| Formula | System | Theory | Remark | Result |
|---|---|---|---|---|
| a-In-Ga-O (cation ratio In:Ga = 1:5) | O atom (bonded to 4 Ga; 3.71 Å from the defect) at an O vacancy holding two H (charge 0; as two H on metals; the missing O was bonded to 3 Ga; nearest metals Ga at 2.0 Å, Ga at 2.1 Å, Ga at 2.5 Å, Ga at 3.4 Å and In at 3.5 Å) | r²SCAN | not checked against measurements; a learned potential made the glass; with the core hole its sign may differ | initial-state O 1s binding-energy shift (relative to its element's mean in the defect-free film) 0.17 eV; initial-state O 1s binding-energy shift (relative to the same atom without the defect) 0.02 eV |
| a-In–Ga–Zn–O with cation ratio In:Ga:Zn = 3:2:1 | O atom (bonded to 1 In, 1 Ga and 1 Zn; 2.86 Å from the defect) at an O vacancy (charge +2; the missing O was bonded to 2 In, 1 Ga and 1 Zn; nearest metals In at 2.4 Å, In at 2.5 Å, Ga at 2.6 Å, Zn at 2.9 Å and Zn at 3.0 Å) | r²SCAN | not checked against measurements; a learned potential made the glass; without the cell's charged background, about 0.2 eV higher per unit of positive charge; with the core hole its sign may differ | initial-state O 1s binding-energy shift (relative to its element's mean in the defect-free film) 0.18 eV; initial-state O 1s binding-energy shift (relative to the same atom without the defect) 0.11 eV |
| a-In–Ga–Zn–O with cation ratio In:Ga:Zn = 1:2:1 | O vacancy (charge +2) | r²SCAN | not checked against measurements; a learned potential made the glass; without the cell's charged background, about 0.2 eV higher per unit of positive charge; with the core hole its sign may differ; some sites aren't minima in HSE06; some sites include a lasting rearrangement of the glass | initial-state O 1s binding-energy shift (averaged over the O within 4 Å of the defect, relative to the same atoms without it, mean over 34 sites) 0.19 eV; initial-state O 1s binding-energy shift (averaged over the O within 4 Å of the defect, relative to the same atoms without it, lowest of 34 sites) -0.02 eV; initial-state O 1s binding-energy shift (averaged over the O within 4 Å of the defect, relative to the same atoms without it, highest of 34 sites) 0.43 eV |
| a-In-Ga-O (cation ratio In:Ga = 1:1) | O atom (bonded to 3 In; 3.41 Å from the defect) at an O vacancy (charge +2; the missing O was bonded to 3 In and 1 Ga; nearest metals In at 2.1 Å, Ga at 2.2 Å, In at 2.3 Å, In at 2.6 Å and Ga at 3.4 Å) | r²SCAN | not checked against measurements; a learned potential made the glass; without the cell's charged background, about 0.2 eV higher per unit of positive charge; with the core hole its sign may differ | initial-state O 1s binding-energy shift (relative to its element's mean in the defect-free film) -0.17 eV; initial-state O 1s binding-energy shift (relative to the same atom without the defect) 0.09 eV |
| amorphous In-Ga oxide (In:Ga = 1:2) | O atom (neighbours Ga at 1.78 Å (which has 4 O), In at 2.14 Å (4 O), In at 2.16 Å (6 O); 2.72 Å from the defect) at an O vacancy holding one H (charge -1; as H on metal; the missing O was bonded to 3 Ga; nearest metals Ga at 1.6 Å, In at 2.2 Å, Ga at 2.3 Å, Ga at 2.9 Å and Ga at 3.4 Å) | r²SCAN | not checked against measurements; a learned potential made the glass; metals trap two of the electrons, and in HSE06 such forms are almost never as stable as charge +1; without the cell's charged background, about 0.2 eV higher per unit of positive charge; with the core hole its sign may differ | initial-state O 1s binding-energy shift (relative to its element's mean in the defect-free film) -0.75 eV; initial-state O 1s binding-energy shift (relative to the same atom without the defect) -0.71 eV |
| a-In-Zn-O (cation ratio In:Zn = 1:2) | O atom (bonded to 2 In and 2 Zn; 3.75 Å from the defect) at interstitial H (charge -1; as a hydroxyl; nearest metals Zn at 2.4 Å, Zn at 2.4 Å, In at 2.6 Å, In at 2.7 Å and Zn at 2.7 Å) | r²SCAN | not checked against measurements; a learned potential made the glass; it may ionize in a larger cell; metals trap two of the electrons, and in HSE06 such forms are almost never as stable as charge +1; includes a lasting rearrangement of the glass; without the cell's charged background, about 0.2 eV higher per unit of positive charge; with the core hole its sign may differ | initial-state O 1s binding-energy shift (relative to its element's mean in the defect-free film) -0.07 eV; initial-state O 1s binding-energy shift (relative to the same atom without the defect) -0.44 eV |
| a-In–Ga–Zn–O with cation ratio In:Ga:Zn = 2:1:2 | O atom (bonded to 2 In, 1 Ga and 1 Zn; 2.82 Å from the defect) at an O vacancy (charge 0; the missing O was bonded to 1 Ga and 3 Zn; nearest metals Zn at 1.2 Å, Ga at 1.9 Å, Zn at 2.3 Å, Zn at 2.6 Å and Zn at 3.6 Å) | r²SCAN | not checked against measurements; a learned potential made the glass; with the core hole its sign may differ | initial-state O 1s binding-energy shift (relative to its element's mean in the defect-free film) -0.24 eV; initial-state O 1s binding-energy shift (relative to the same atom without the defect) 0.39 eV |
| a-Ga-Zn-O (cation ratio Ga:Zn = 1:5) | O atom (bonded to 4 Zn; 3.82 Å from the defect) at interstitial H (charge +1; as a hydroxyl; nearest metals Zn at 2.3 Å, Zn at 2.5 Å, Zn at 2.5 Å, Zn at 2.6 Å and Zn at 2.7 Å) | r²SCAN | not checked against measurements; a learned potential made the glass; without the cell's charged background, about 0.2 eV higher per unit of positive charge; with the core hole its sign may differ | initial-state O 1s binding-energy shift (relative to its element's mean in the defect-free film) 0.09 eV; initial-state O 1s binding-energy shift (relative to the same atom without the defect) 0.14 eV |
| a-In-Zn-O (cation ratio In:Zn = 2:1) | O atom (bonded to 2 In and 2 Zn; 3.57 Å from the defect) at an O vacancy holding one H (charge -1; as H on metal; the missing O was bonded to 3 In; nearest metals In at 1.8 Å, In at 2.1 Å, In at 2.7 Å, In at 3.5 Å and In at 3.6 Å) | r²SCAN | not checked against measurements; a learned potential made the glass; it may ionize in a larger cell; metals trap two of the electrons, and in HSE06 such forms are almost never as stable as charge +1; without the cell's charged background, about 0.2 eV higher per unit of positive charge; with the core hole its sign may differ | initial-state O 1s binding-energy shift (relative to its element's mean in the defect-free film) 0.10 eV; initial-state O 1s binding-energy shift (relative to the same atom without the defect) -0.26 eV |
| a-In-Zn-O (cation ratio In:Zn = 1:3) | O atom (bonded to 4 Zn; 3.80 Å from the defect) at interstitial H (charge -1; as a hydroxyl; nearest metals In at 2.6 Å, Zn at 2.7 Å, In at 2.7 Å, Zn at 2.9 Å and Zn at 2.9 Å) | r²SCAN | not checked against measurements; a learned potential made the glass; it may ionize in a larger cell; metals trap two of the electrons, and in HSE06 such forms are almost never as stable as charge +1; includes a lasting rearrangement of the glass; without the cell's charged background, about 0.2 eV higher per unit of positive charge; with the core hole its sign may differ | initial-state O 1s binding-energy shift (relative to its element's mean in the defect-free film) -0.12 eV; initial-state O 1s binding-energy shift (relative to the same atom without the defect) 0.03 eV |
| amorphous In-Ga oxide (In:Ga = 2:1) | O atom (bonded to 4 In; 3.79 Å from the defect) at interstitial H (charge +1; as a hydroxyl; nearest metals In at 2.5 Å, In at 2.6 Å, In at 2.7 Å, In at 2.7 Å and Ga at 3.2 Å) | r²SCAN | not checked against measurements; a learned potential made the glass; without the cell's charged background, about 0.2 eV higher per unit of positive charge; with the core hole its sign may differ | initial-state O 1s binding-energy shift (relative to its element's mean in the defect-free film) -0.23 eV; initial-state O 1s binding-energy shift (relative to the same atom without the defect) 0.01 eV |
| a-In-Zn-O (cation ratio In:Zn = 5:1) | O atom (bonded to 4 In; 2.80 Å from the defect) at an O vacancy (charge 0; the missing O was bonded to 3 In and 1 Zn; nearest metals In at 2.0 Å, In at 2.2 Å, In at 2.5 Å, Zn at 3.3 Å and In at 3.5 Å) | r²SCAN | not checked against measurements; a learned potential made the glass; it may ionize in a larger cell; with the core hole its sign may differ | initial-state O 1s binding-energy shift (relative to its element's mean in the defect-free film) 0.57 eV; initial-state O 1s binding-energy shift (relative to the same atom without the defect) 0.13 eV |
| a-In-Ga-O (cation ratio In:Ga = 3:1) | O atom (bonded to 1 In and 2 Ga; 2.79 Å from the defect) at interstitial H (charge -1; as H on metal; nearest metals Ga at 1.6 Å, In at 2.4 Å, In at 3.1 Å, In at 3.3 Å and Ga at 3.6 Å) | r²SCAN | not checked against measurements; a learned potential made the glass; usually not the lowest form at this charge; includes a lasting rearrangement of the glass; without the cell's charged background, about 0.2 eV higher per unit of positive charge; with the core hole its sign may differ | initial-state O 1s binding-energy shift (relative to its element's mean in the defect-free film) 0.38 eV; initial-state O 1s binding-energy shift (relative to the same atom without the defect) -0.13 eV |
| amorphous In-Ga-Zn oxide (In:Ga:Zn = 2:3:1) | O atom (bonded to 2 In and 1 Ga; 3.83 Å from the defect) at an O vacancy holding one H (charge -1; as H on metal; the missing O was bonded to 3 In; nearest metals In at 1.8 Å, In at 2.3 Å, In at 2.5 Å, Zn at 2.9 Å and Ga at 3.0 Å) | r²SCAN | not checked against measurements; a learned potential made the glass; metals trap two of the electrons, and in HSE06 such forms are almost never as stable as charge +1; without the cell's charged background, about 0.2 eV higher per unit of positive charge; with the core hole its sign may differ | initial-state O 1s binding-energy shift (relative to its element's mean in the defect-free film) -0.01 eV; initial-state O 1s binding-energy shift (relative to the same atom without the defect) -0.08 eV |
| amorphous In-Ga-Zn oxide (In:Ga:Zn = 2:1:1) | O atom (bonded to 1 In and 3 Zn; 2.85 Å from the defect) at an O vacancy with one H 2.1 Å away (charge -1; as H on metal; the missing O was bonded to 2 In and 1 Ga; the metals nearest to the vacant site are Ga at 1.5 Å, In at 1.7 Å, In at 2.3 Å, Ga at 3.8 Å and In at 3.9 Å) | r²SCAN | not checked against measurements; a learned potential made the glass; metals trap two of the electrons, and in HSE06 such forms are almost never as stable as charge +1; without the cell's charged background, about 0.2 eV higher per unit of positive charge; with the core hole its sign may differ | initial-state O 1s binding-energy shift (relative to its element's mean in the defect-free film) -0.24 eV; initial-state O 1s binding-energy shift (relative to the same atom without the defect) -0.21 eV |
| amorphous Ga-Zn oxide (Ga:Zn = 1:2) | O atom (bonded to 1 Ga and 2 Zn; 3.49 Å from the defect) at an O vacancy holding two H (charge 0; as two H on metals; the missing O was bonded to 1 Ga and 3 Zn; nearest metals Ga at 1.8 Å, Zn at 2.1 Å, Zn at 2.2 Å, Zn at 3.1 Å and Zn at 3.2 Å) | r²SCAN | not checked against measurements; a learned potential made the glass; includes a lasting rearrangement of the glass; with the core hole its sign may differ | initial-state O 1s binding-energy shift (relative to its element's mean in the defect-free film) -0.34 eV; initial-state O 1s binding-energy shift (relative to the same atom without the defect) -0.14 eV |